Computed values

- diamond cubic Si in Fd-3m, Al on Si's site next to S on Si's site, charge 0, spin 1/2, about Cs symmetry, nucleus: Si with 4 Si at 2.35 to 2.36 Å, 5.78 Å from the atom with the most spin: DD-PBE0 on HSE06 geometries net unpaired spin inside the atomic Voronoi polyhedron 0.014 electrons
- clean W(110) surface, bis(ethylbenzene)molybdenum adsorbed on a full inhibitor layer of butanethiol (bound by BuSH → C4H9* + S* + ½ H2; 2.7 per nm²), less one molecule per cell,, 1.48 nm² supercell: optB88-vdW//r2SCAN+rVV10 (remark: not checked against measurements; a structure isn't fully relaxed) energy change on adsorption of the intact molecule (negative if bound) -1.41 eV
- ordered Hf0.5Zr0.5O2 in Pc, point defect C_{O}, polar orthorhombic phase, Hf and Zr in alternate (001) planes, charge +3, spin 1/2, on the O site with 2 Hf and 2 Zr at a mean 2.19 Å, about C1 symmetry, nucleus: O with 1 C at 1.38 Å, 2 Zr at 2.16 to 2.48 Å and 1 Hf at 2.29 Å, 1.38 Å from the atom with the most spin: HSE06 net p-electron spin within the atom's projector augmented-wave sphere 0.059 electrons
- Mo(110) clean surface, reaction AlMe* → Al* + Me* (further dissociation; following AlMe3 → AlMe2* + Me* and then AlMe2* → AlMe* + Me*; the grafted Al is bonded to four Mo of the surface), 1.12 nm² surface cell: r2SCAN+rVV10 zero-point energy difference between transition state and initial state -0.02 eV
- AlMeCl2 adsorbed on hydroxylated α-Al2O3(0001), with 15.3 bridging OH per nm², coverage 0.73 per nm², intact: HSE06-D3//r2SCAN+rVV10 (remark: not checked against measurements; counts from the monomer, though the vapour can be largely dimers) electronic adsorption energy ΔE_ads, exothermic negative -2.40 eV
- single Ag adatom on clean TiN(100): transition-state theory on RPBE with r2SCAN+rVV10's prefactor (remark: the same calculation in r2SCAN+rVV10 missed its lab check on barriers; the program warned about an electronic state; only a scale, as the barrier is under 3 kT) rate constant k_hop(25 °C) per path, easiest direction 3e+11 s⁻¹, rate constant k_hop(100 °C) per path, easiest direction 4e+11 s⁻¹, rate constant k_hop(250 °C) per path, easiest direction 5.8e+11 s⁻¹, rate constant k_hop(400 °C) per path, easiest direction 7e+11 s⁻¹
- MgO in Fm-3m, Ga migration by the vacancy mechanism, path: the lowest for long-range travel, on Mg's site, paired with a vacancy of Mg, charge -1: HSE06 (remark: a rival form or path lies close; not checked against measurements) migration volume ΔV_m = ∂E_m/∂P 4.1 Å3, dE_m/dε for in-plane biaxial strain, (001) plane (ε > 0 in tension, min. over orientations) -118 meV/%, maximum ∂E_m/∂ε_biax over orientations, (001) plane, tensile strain positive -26 meV/%, lowest (signed) strain coefficient of the migration energy among orientations, under uniaxial tension along [110] -143 meV/%, maximum strain derivative of the migration barrier over orientations, uniaxial stress along [110] (tensile strain positive) 31 meV/%
- gas-phase reaction SnH2(CO) → SnH2 + CO: PBE0-D3(BJ) Sn-L bond length in the reactant (L = leaving ligand, bound through C) 2.317 Å, cumulative Wiberg-Mayer bond order of the leaving ligand to the remaining fragment 0.72, relaxed force constant (1/compliance constant) of the scissile bond 68 N/m, Bader fragment charge of the leaving ligand before dissociation -0.07 e, electronic dissociation energy to unrelaxed fragments 64 kJ/mol
- aqueous cleavage of the Si-O bond of Si(OH)2-O in the ring Si(OH)2O(Si(OH)2O)2 (a cluster model of strained SiO2) by HF with H3O⁺, explicit solvation by 3 extra waters, 1 molar etchant in preassociated form, associative channel: ωB97M-V/SMD//B3LYP-D4 (remark: this method missed its lab check) ΔG‡ component at 25 °C from the electronic energy in vacuum -91.8 kJ/mol, contribution of implicit solvation to the free energy of activation at 25 °C 59.6 kJ/mol, ZPE contribution to ΔG‡ at 25 °C 18.4 kJ/mol, thermal enthalpy correction to ΔG‡ (excluding ZPE) at 25 °C -4.9 kJ/mol, −TΔS‡ at 25 °C 67.8 kJ/mol
- B19 MoRh, at the r2SCAN equilibrium geometry, lattice constants ordered b < a < c: PBEsol + Boltzmann transport with a constant relaxation time (remark: the same calculation in r2SCAN missed its lab check on Hall coefficients for a constant mean free path; the lattice has imaginary phonons at 295 K in one or more functionals) ordinary Hall effect (OHE) coefficient in a weak a-axis magnetic field at 295 K (negative for electrons) 1.82 ×10⁻¹⁰ m³/C, weak-field ordinary Hall coefficient at 295 K with the magnetic field along the b axis 2.58 ×10⁻¹⁰ m³/C, initial slope dρ_H/dB of the ordinary Hall resistivity at 295 K for B ∥ c (negative if electron-like) 0.979 ×10⁻¹⁰ m³/C, direction-averaged ordinary low-field Hall coefficient R_H at 295 K (negative for electrons) 1.79 ×10⁻¹⁰ m³/C
- H-transfer step from adsorbed RhH(PF3)2 to the Rh(111) surface, RhH(PF3)2* → Rh(PF3)2* + H*: optB88-vdW//rev-vdW-DF2 (remark: this method puts whole depositions too far uphill; a bond is so stretched that an adsorbate may be little more than its pieces; a ligand is bound by another atom than usual) energy of reaction with all species adsorbed separately 0.06 eV
- oxygen vacancy (V_O) close to the interface between amorphous Al2O3 and amorphous InGa3Zn2O8, d = 4.0 Å from interface 1 into a-InGa3Zn2O8, first shell 2 Ga / 1 In: HSE06 (remark: one site in one model; this method missed its lab check) isotropic 69Ga hyperfine splitting constant of the atom bearing the most spin density, in the +1 charge state 1843.2 MHz
- the Σ3 (55-1)/(117)[1-10] asymmetric tilt grain boundary in fcc Au: PBEsol + Landauer transport (remark: the same calculation in r2SCAN missed its lab check) resistance–area product (RA) 0.177 fΩ m², mean electron reflection probability for incidence from the (55-1) grain 14.5 %, mean electron reflection probability for incidence from the (117) grain 12.5 %, area-normalised Landauer conductance, G/A 0.7656 ×10¹⁵ S/m²
- monoclinic ZrO2 in P21/c, point defect Cu_{Zr}, charge +2, spin 3/2, about C1 symmetry, nucleus: O with 3 Zr at 2.08 to 2.16 Å, 6.09 Å from the atom with the most spin: r2SCAN on HSE06 geometries (remark: a lower, rearranged state exists; the ground state is unsure) nuclear quadrupole coupling constant of ¹⁷O -1.55 MHz, net unpaired spin inside the atomic Voronoi polyhedron 0.069 electrons
- half-Heusler MgAuSn in F-43m: r2SCAN (remark: not checked against measurements) Fermi surface area (both spin channels included) 25.5 Å⁻², v_F (Fermi-surface average) 11.3 ×10⁵ m/s, density of states at the Fermi level 0.330 states/(eV atom)
- Ni2Si in Pnma, 0.2 at.% excess Ni: PBEsol + transition-state theory with r2SCAN vibrations (remark: the same calculation in r2SCAN missed its lab check on diffusion in compounds; a lower path may exist) diffusion activation energy Q of Si along [100] for net transport, not tracer diffusion, at 300 °C 2.64 eV, lg D of Si parallel to a at 100 °C, mass-transport diffusivity rather than tracer diffusivity, D in cm² s⁻¹ -38.3, lg D of Si parallel to a at 300 °C, mass-transport diffusivity rather than tracer diffusivity, D in cm² s⁻¹ -25.9, lg D of Si parallel to a at 400 °C, mass-transport diffusivity rather than tracer diffusivity, D in cm² s⁻¹ -22.5
- Al3Sc in Pm-3m, 1/2[1-10](111) slip, 2.43 Å between the planes across the cut, 3% out-of-plane tensile strain, constant-stress enthalpy including the work term of the normal load: RPBE on r2SCAN geometries (remark: not checked against measurements) unstable stacking-fault energy, relaxed only along the normal 629 mJ/m², generalized stacking fault energy (GSFE) at the end of the slip path, relaxed only normal to the fault plane 349 mJ/m²
- isolated system of one neutral helium atom and one neutral tungsten atom, lowest-lying state found, central collision (b = 0), energy in the centre-of-mass frame: scalar-relativistic Hartree-Fock (remark: not checked against measurements; lacks spin-orbit coupling, which matters here) minimum interatomic separation R_min in a collision at 1 eV 1.873 Å, minimum interatomic separation R_min in a collision at 3 eV 1.505 Å, minimum interatomic separation R_min in a collision at 10 eV 1.197 Å, minimum interatomic separation R_min in a collision at 30 eV 0.937 Å, minimum interatomic separation R_min in a collision at 100 eV 0.672 Å
- Ga substitutional at the W site of freestanding single-layer 2H-WSe2: dielectric-dependent range-separated hybrid r2SCAN (remark: such values missed their lab check) (+1/0) level relative to the valence band maximum 0.31 eV, donor ionization energy (+1/0) 2.27 eV, vacuum-referenced (+1/0) charge transition level -5.46 eV, acceptor ionization energy (0/-1) 1.44 eV, (0/-1) level's depth below the conduction band minimum 1.14 eV, vacuum-referenced (0/-1) charge transition level -4.33 eV
- TiSi2 in Fddd, Fe on Si's site, with a the shortest axis and c the longest: PBEsol on-site magnetic moment of the Fe point defect, component along the net moment of the supercell 2.04 Bohr magnetons
- AlN(10-10), with one F on each top Al and one H on each top N, etch step *AlF + *NH + HF(g) + H2O(g) → *AlF-F + *NH-H + H2O(g) (HF splitting its H-F bond over AlF and NH, with H2O as the proton's relay), 0.93 nm² cell: r2SCAN+rVV10 ZPE correction to the activation energy from the adsorbed state -0.07 eV, ZPE correction to E_TS (referenced to the separated reactants) 0.11 eV, ZPE correction to the coadsorption energy of both molecules before reaction 0.18 eV, ZPVE term in ΔE_r (sep. reactants → sep. products) 0.12 eV
- reactant complex of the gas-phase reaction HfCpCl3 + Si(OSiH3)3 → HfCpCl2 + SiCl(OSiH3)3, doublet; second reactant: a molecular model of an E′ centre, which is a threefold Si with an unpaired electron; surface modeled: silica: ωB97M-V//ωB97X-D3(BJ) (remark: not checked against measurements; strong spin-orbit coupling is left out) ΔH(298 K) relative to separated reactants -55.9 kJ/mol
- amorphous SiO2, reaction Si-O + CH3OH → Si-OCH3 + H-O of one molecule with one Si-O bond, at one 1.63 Å bond picked for a low transition state, with the attacked Si bonded to 4 O, and the leaving O to 2 Si at an angle of 125° to the bond: PBE0-D3(BJ) on r2SCAN+rVV10 geometries (remark: the same calculation in r2SCAN+rVV10 missed its lab check on reaction energies; a learned potential made the glass) Δ_rE relative to the infinitely separated molecule and glass, negative if exoergic -0.72 eV
- non-crystalline Al2O3 on (11-20)-oriented ZnO, Zn atom (bonded to 4 O at 1.98 to 2.07 Å; 0.5 Å into the ZnO from the interface) in a stack: r2SCAN ΔSCF on HSE06 geometries (remark: atoms' shifts narrowly missed their lab check; one small model of the interface) ΔE_B(Zn 2p) referenced to the average line position inside the ZnO 0.39 eV
- Zn(C2H5)(hfac)* dissociation to Zn(C2H5)* + hfac* on the (111) face of iridium, hfac: hexafluoroacetylacetonate: RPBE//rev-vdW-DF2 transition-state energy relative to the gas-phase reactant 0.34 eV
- clean Si(001)-2×1 with a single As atom immediately beneath the site, reaction GeH4(g) → GeH3* + H* (dissociative adsorption) at the two atoms of one dimer (bare Si and bare Si), 2.36 nm² surface cell: rev-vdW-DF2//r2SCAN+rVV10 (remark: r2SCAN+rVV10 missed its lab check on barriers) ΔE‡ (from the adsorbed state) 0.45 eV, E_TS − E(separated reactants) 0.05 eV, reverse activation energy 2.04 eV, ΔE‡_overall, largest rise from any state to a subsequent one 0.45 eV
- gas-phase dissociation TaCl5(NMe3) → TaCl4(NMe3) + Cl: B2GP-PLYP-D3(BJ)//ωB97X-D3(BJ) (remark: not checked against measurements) D_0 3.60 eV
- gaseous SiCpMe3, name: (cyclopentadienyl)trimethylsilane: ωB97M-V//ωB97X-D3(BJ) weight of C-centered 2p orbitals in the vertical-ionization hole orbital 99 %, hole-orbital RMS radius (vertical ionisation) 1.7 Å
- bare Ru(0001) surface, ordered monolayer of the carboxylic acid C13H10O2 (R-COOH → RCOO* + ½ H2, R = biphenyl-4-yl), surface density 3.97 molecules per nm², 2 in each cell: BEEF-vdW on rev-vdW-DF2 geometries (remark: this kind of calculation missed its lab check; such changes were mostly too negative) work function difference (coated minus uncoated) -1.65 eV
- P21/c-phase HfO2 doped with tin (6.25% of cations) and containing uncompensated oxygen vacancies (1.56% of oxygen sites), fully relaxed Hf30Sn2O63 supercell, one special quasi-random structure: r2SCAN+rVV10 (remark: not checked against measurements) average low-frequency dielectric constant at constant strain 18.5, tr(ε_∞)/3 4.69, lowest principal clamped static permittivity ε^S 14.9, intermediate principal component of the static permittivity tensor (clamped) 19.4, maximum principal static dielectric constant, strain-clamped 21.2
- an SnS-type monolayer of GeSe, at -2% strain along the zigzag axis with the other axis held, in a form with the cell's two metals shifted opposite ways, on the polar form's lattice: r2SCAN (remark: not checked against measurements; the gap closes away from the polar form, so it's sensitive to the k-mesh) E_tot w.r.t. the polar form 242.07 meV per 4-atom cell
- CH2CH adsorbed on Al/Ni-terminated NiAl(110) precovered with 6.4 Al(CH3) per nm², 0.94 nm² cell: r2SCAN+rVV10//rev-vdW-DF2 (remark: the same calculation in rev-vdW-DF2 missed its lab check on clean surfaces; the layer rearranges into a higher form than its reference, and a lower one may exist) formation energy w.r.t. CH4(g) + H2(g) 3.11 eV, shift in adsorption energy vs. the clean surface (positive if weaker) 0.64 eV